HISS predicts that HfFe4Al (space group F-43m) has a density of states within about 0.4 eV of the Fermi level of 0.532 states/eV per atom, a spin polarisation near the Fermi level of -40.46 % and a largest spin moment on one atom of 2.941 μB. WC gives PtTiAl₃ (space group No. 156) a density of states within about 0.4 eV of the Fermi level of 0.648 states/eV per atom. SOGGA predicts that HfZr₆In (space group No. 187) has a density of states within about 0.4 eV of the Fermi level of 1.034 states/eV per atom. DFT-r2SCAN gives palladium at the silver position in CoNiAgCu (space group No. 25) (sublattice concentration 1/8) a density of states within about 0.4 eV of the Fermi level of 0.682 states/eV per atom, a spin polarisation near the Fermi level of -55.67 %, a net spin moment of the cell of 19.97 μB and a largest spin moment on one atom of 2.067 μB. DFT-PBEsol predicts that GdFeSi (space group No. 129) has a density of states within about 0.4 eV of the Fermi level of 0.924 states/eV per atom, a spin polarisation near the Fermi level of -5.13 % and a largest spin moment on one atom of 7.061 μB. r2SCAN+rVV10+SOC predicts that a neutral Cu vacancy (next to 4 Cu and 8 Rh) in Rh4Cu5 (space group I4/mmm) (27-atom cell) has a density of states within about 0.4 eV of the Fermi level of 1.084 states/eV per atom. GFN1-xTB (tight binding) predicts that copper at the niobium position in 1T-niobium disulfide (sublattice concentration 1/9) (remark: doubtful) has a density of states within about 0.4 eV of the Fermi level of 0.784 states/eV per atom. r2SCAN+SOC gives MgPtPdAu (space group Pmmm) a density of states within about 0.4 eV of the Fermi level of 0.554 states/eV per atom. DFT (LDA) gives SrNbIr₂Al (space group No. 119) a density of states within about 0.4 eV of the Fermi level of 0.810 states/eV per atom. DFT-PBEsol gives silver at the indium position (site 1 of 2) in Ti₂In₅ (space group No. 127) (sublattice concentration 1/20) a density of states within about 0.4 eV of the Fermi level of 0.719 states/eV per atom. DFT-PBEsol predicts that neutral boron on the phosphorus site (site 1 of 6) in AlB₇P₆As₂ (space group No. 156) (supercell of 48 atoms) has a density of states within about 0.4 eV of the Fermi level of 0.139 states/eV per atom. HSE12s gives a neutral S vacancy (next to 2 Sn and 1 W) in a sheet of TaW2SnS8 (36-atom cell) a density of states within about 0.4 eV of the Fermi level of 0.121 states/eV per atom. HSEsol gives vanadium at the yttrium position in YB₄ (yttrium tetraboride) (space group No. 127) (sublattice concentration 1/8) a density of states within about 0.4 eV of the Fermi level of 0.115 states/eV per atom, a spin polarisation near the Fermi level of 16.01 %, a net spin moment of the cell of 1.945 μB and a largest spin moment on one atom of 2.306 μB. SCAN+rVV10 predicts that silver at the niobium position in beta-diniobium carbide (space group No. 162) (sublattice concentration 1/18) has a density of states within about 0.4 eV of the Fermi level of 0.452 states/eV per atom. r2SCAN+SOC predicts that neutral zinc on the silver site in BaAgZn₂ (space group No. 166) (supercell of 32 atoms) has a density of states within about 0.4 eV of the Fermi level of 0.623 states/eV per atom. DFT (LDA) gives Nb2PtPd9 (space group P4/mmm) a density of states within about 0.4 eV of the Fermi level of 0.534 states/eV per atom.